First-principles data

| Compound | System | Method | Remark | Result |
|---|---|---|---|---|
| a-InGaZnO$_{4}$ at a low density of 5.53 g/cm³ | 13 O atoms (those within 4 Å of the defect) at an O vacancy (charge 0; the missing O was bonded to 2 In and 1 Ga; nearest metals Ga at 1.8 Å, In at 1.8 Å, In at 2.7 Å, Ga at 2.9 Å and Zn at 3.3 Å) | r2SCAN | not checked against measurements; a learned potential made the glass | mean initial-state O 1s binding-energy shift (relative to the same atoms without the defect) 0.01 eV |
| aqueous conversion of [MoO3Cl]⁻ (tetrahedral, singlet) to [MoO2Cl(OH)2(H2O)]⁻ (octahedral, singlet) | mass-balanced with liquid-phase water | LC-ωPBE-D3(BJ)/SMD//B3LYP-D4 with no outer waters | not checked against measurements | standard Gibbs energy change at 25 °C 29.3 kJ/mol |
| (0001) face of beta-Si$_{3}$N$_{4}$ bearing 6.0 NH$_{2}$ and 6.0 NH species per square nanometre | surface N atom (bonded to H and Si, and to Si of the adsorbate; donating an H bond to N; level with the adsorbate-free surface's top heavy atom) beside the adsorbed product of the step N-SiH2Cl* + H → N-SiHCl* + H2 (earlier: SiH2Cl2 binds at N-H and loses Cl as HCl), areal coverage of 0.67 per square nanometer | r2SCAN+rVV10 | the product may have lower forms | bond length N-H 1.03 Å; bond length N-Si 1.74 Å; bond length N-Si (to the adsorbate) 1.69 Å; hydrogen-bond length from H to its acceptor (donated to N) 1.93 Å |
| layered hexagonal AlN with buckling suppressed by constraint | wz (0001) in-plane lattice, ε$_{∥}$ = -2% | HSE06 on r2SCAN+rVV10 geometries | not checked against measurements | highest filled level relative to the wurtzite film's (aligned at the anions) 1.71 eV; lowest empty level relative to the wurtzite film's (aligned at the anions) 0.81 eV |